Formula	Space group	Theory	Result
CsRbK2Cl4	P2/m	PBEsol	shear modulus (VRH average) 8.50 GPa; polycrystalline Young's modulus (Hill) 21.83 GPa; median of the energy distribution of optical transitions 10.12 eV; VRH Poisson's ratio 0.284; polycrystalline longitudinal elastic wave velocity v_l 3.254 km/s
CdIrLi2	I4/mmm	PET-OMat-S (machine-learned potential)	shear modulus (VRH average) 32.49 GPa; polycrystalline Young's modulus (Hill) 84.92 GPa; elastic stiffness c11 123.5 GPa; elastic stiffness c12 92.68 GPa; elastic stiffness c13 59.34 GPa; elastic stiffness c33 65.64 GPa
In5Ga2Sb7	R3m	r²SCAN	shear modulus (VRH average) 23.44 GPa; polycrystalline Young's modulus (Hill) 59.94 GPa; elastic stiffness c11 79.56 GPa; elastic stiffness c12 29.68 GPa; elastic stiffness c13 25.42 GPa; elastic stiffness c33 86.02 GPa
Ta2Co2AlBi	I-42d	SevenNet-0 (machine-learned potential)	shear modulus (VRH average) 37.06 GPa; polycrystalline Young's modulus (Hill) 102.5 GPa; elastic stiffness c11 227.5 GPa; elastic stiffness c12 120.1 GPa; elastic stiffness c13 105.7 GPa; elastic stiffness c33 203.5 GPa
orthorhombic TiMnIrPt intermetallic	Pmmm	MACE-MPA-0 (machine-learned potential)	shear modulus (VRH average) 107.4 GPa; polycrystalline Young's modulus (Hill) 277.1 GPa; VRH Poisson's ratio 0.290; polycrystalline longitudinal elastic wave velocity v_l 5.116 km/s; polycrystalline transverse sound velocity 2.784 km/s; elastic-constant Debye temperature T_D 377.6 K
tetragonal Hf5Mn4Ru intermetallic	P4/mmm	SevenNet-0 (machine-learned potential)	shear modulus (VRH average) 13.78 GPa; polycrystalline Young's modulus (Hill) 40.25 GPa; elastic stiffness c11 230.8 GPa; elastic stiffness c12 143.1 GPa; elastic stiffness c13 138.8 GPa; elastic stiffness c33 232.1 GPa
rhombohedral Nb2Co3Cu intermetallic	R-3m	PET-OMat-S (machine-learned potential)	shear modulus (VRH average) 90.78 GPa; polycrystalline Young's modulus (Hill) 234.8 GPa; elastic stiffness c11 331.3 GPa; elastic stiffness c12 123.8 GPa; elastic stiffness c13 122.0 GPa; elastic stiffness c33 304.2 GPa
tetragonal Nb5MoRu4 intermetallic	P4/mmm	SevenNet-l3i5 (machine-learned potential)	shear modulus (VRH average) 22.57 GPa; polycrystalline Young's modulus (Hill) 65.58 GPa; elastic stiffness c11 239.7 GPa; elastic stiffness c12 234.3 GPa; elastic stiffness c13 221.4 GPa; elastic stiffness c33 256.3 GPa